DFT results

Calculations on a C atom (in C8H20HfN2; bonded to 3 H and C; one of 4 alike) of the adsorbed product of the step O-Hf(NEt2)3* + H → O-Hf(NEt2)2* + HNEt2 (earlier: Hf(NEt2)4 binds at O-H and loses NEt2 as HNEt2) on (101)-oriented α-cristobalite SiO2 with a single-silanol surface concentration of 4.9 × 10¹⁴ cm⁻² (surface concentration Γ = 0.61 nm⁻²) with r2SCAN on r2SCAN+rVV10 geometries (remark: the product may have lower forms) yield a Bader charge on C in the ground state of 0.00 e, a Bader charge of C with the core hole (hole charge included) of -1.10 e, an adsorbate Bader electron gain in the core-hole state (overstates charge transfer) of 0.11 and an initial-state ΔBE(C 1s) range across like atoms (max − min) of 0.46 eV.

Calculations on the recoil ejection of HfCl from the surface of rearranged form of bare monoclinic HfO2(001), then modified (added HCl: 0.9 per nm²) (kick along the outward normal to the group HfCl as a whole with ligands that it shared with its neighbours, which has 5 Hf-O and 1 Cl-Hf bonds to the surface and whose Hf lies 1.97 Å below the highest atom, 1.06 nm² cell at 0 K) with r2SCAN molecular dynamics (remark: not checked against measurements) yield a residual outward E_trans of escaped HfClO2 (est., E_recoil = 19.75 eV) of 1.36 eV and a residual outward E_trans of escaped HfClO2 (est., E_recoil = 29.61 eV) of 12.40 eV.